Calculated properties

V4Pd3Pt (Fmm2, orthorhombic) (with the lattice vectors of Ti4Pd3Pt) was studied in r2SCAN, where its mean distance to the nearest neighbour equals 2.774 Å and its mean distance from the V site to its 12 nearest neighbours equals 2.798 Å.